PtMg₃ (P6₃cm, hexagonal), cell and coordinates from the r²SCAN meta-GGA by r²SCAN + spin-orbit coupling + Boltzmann transport with a constant mean free path (remark: not checked against measurements) → transverse ordinary magnetoresistance Δρ/ρ_0 (three-axis mean, B × mean free path = 100 T·nm) 8.6 %, transverse ordinary magnetoresistance Δρ/ρ_0 (three-axis mean, B × mean free path = 1000 T·nm) 140 %, three-axis-averaged longitudinal orbital magnetoresistance at Bλ = 100 T·nm 3.1 %, three-axis-averaged longitudinal orbital magnetoresistance at Bλ = 1000 T·nm 37 %